Computed values

Ni-doped polar orthorhombic Hf0.5Zr0.5O2 (Pca2₁) with Ni on 6.25% of cation sites and charge-compensating vacancies on 3.12% of O sites, unstressed, one Hf15Zr15Ni2O62 SQS, uniform polarization inversion, SA-type oxygen displacement across the cation planes, Pbcm structure on the path | r2SCAN+rVV10 (remark: this method missed its lab check; real films switch at far lower fields) | forward-switching intrinsic Ec, from the steepest gradient of the energy–polarization path: 25.3 MV/cm | intrinsic coercive field for backward switching, from the steepest slope of the energy path: 14.6 MV/cm
Ir(CO)2 on the Si-terminated IrSi(011) surface (axes b < a < c) | RPBE//rev-vdW-DF2 (remark: the same calculation in rev-vdW-DF2 missed its lab check) | formation energy taking Ir(s), CH4(g), H2O(g) and H2(g) as the reference states: 2.71 eV